Q: What does PET-OMat-S (machine-learned potential) give for In<sub>4</sub>FeRu<sub>3</sub>Ga<sub>4</sub> (Imm2)?
A: The θ<sub>D</sub> from the mean sound velocity is 247.5 K.

Q: What does HSE06 give for the (100) face of Ag<sub>2</sub>SnS<sub>2</sub>Te (Cmc2<sub>1</sub>) (film thickness 12.3 Å)?
A: The E<sub>vac</sub> − E<sub>VBM</sub> is 5.9 eV.